Simulation summary

r²SCAN run on InAgCs2Cl2F4 [I4/mmm] (remark: doubtful: the cell and its end members may not have kept one structure) finished: energy of mixing from Cs2AgInCl6 and Cs2AgInF6 in the Fm-3m structure = 51.85 meV/atom
PBEsol run on B1 cadmium monoxide(001) surface, 9.4 Å thick film finished: mean distance to the nearest neighbour = 2.348 Å, distance between the film's outermost nuclei = 7.074 Å, shortest distance between two atoms = 2.342 Å
PBE run on 4H-germanium(0001) surface, film thickness: 13.1 Å, termination: H finished: ionization potential = 4.4 eV
LDA run on SnGeS2 [Pmc21], ultrathin sheet, layer count 4 (remark: doubtful) finished: ionization potential = 5.2 eV
PBE run on perovskite YTiO3 [Pnma], (100) surface, 5.7 Å film finished: largest spin moment on one atom = 0.424 μB
r²SCAN run on RbCsTeSe4 [Cm], neutral Te-on-Se antisite defect (Te_Se) (site 1 of 2), 28 atoms per supercell, pure elements as reference finished: defect formation energy = 0.2 eV
PBE run on alpha-MgH2 [P42/mnm], (001) surface, 15.0 Å film finished: distance between the film's outermost nuclei = 13.79 Å, shortest distance between two atoms = 1.834 Å
SevenNet-l3i5 (machine-learned potential) run on Re2Al [I4/mmm], neutral Al-on-Re antisite, 27-atom cell, Al-rich finished: defect formation energy = -0.4 eV